Crystal; Case; Functional; Remark; ETS − E_gas for permeation (TS: highest point of the easiest path through the glass, gas: free-gas reference state) [eV]; Diffusion barrier (highest point on the lowest-barrier path through the glass, relative to the lowest-energy site) [eV]; Zero-point contribution to the permeation barrier [eV]
non-crystalline SiO2; one N2 molecule, at one cell's bottleneck, in a ring of 7 Si and 7 O atoms, centred 2.23 Å from the nearest atom of the undisturbed glass, closest contact N to O 2.54 Å; r2SCAN+rVV10; "not checked against measurements; a learned potential made the glass"; 0.79; 1.05; 0.06